{"compound": "hexagonal YPd2Al intermetallic", "space_group": "P6_3/mmc, No. 194", "system": "-1% biaxial strain in the (0001) plane", "method": "PBEsol+DMFT", "largest persistent d-electron local moment in the paramagnet [μ_B]": 0.000, "largest unscreened (instantaneous) d-shell local moment [μ_B]": 0.719, "QP mass enhancement": 1.005}
{"compound": "monoclinic Ni3Co4Ag intermetallic", "space_group": "Cm, No. 8", "method": "PBEsol+DMFT", "largest persistent d-electron local moment in the paramagnet [μ_B]": 0.974, "largest unscreened (instantaneous) d-shell local moment [μ_B]": 1.667, "QP mass enhancement": 2.423}
{"compound": "orthorhombic CoPd5 intermetallic", "space_group": "Cmmm, No. 65", "system": "at 2.5 GPa", "method": "PBEsol+DMFT", "largest persistent d-electron local moment in the paramagnet [μ_B]": 1.919, "largest unscreened (instantaneous) d-shell local moment [μ_B]": 2.007}
{"compound": "tetragonal V2FeCo intermetallic", "space_group": "P4/mmm, No. 123", "method": "PBEsol+DMFT", "largest persistent d-electron local moment in the paramagnet [μ_B]": 0.763, "largest unscreened (instantaneous) d-shell local moment [μ_B]": 1.909, "QP mass enhancement": 1.975}